First-principles data

Q: What does r2SCAN give for monoclinic InGa3Al4N2P6 in Cm, #8?
A: The ΔE_mix vs. P3m1 In2Al2NP3 and P3m1 Ga2Al2NP3 is 46.91 meV/atom.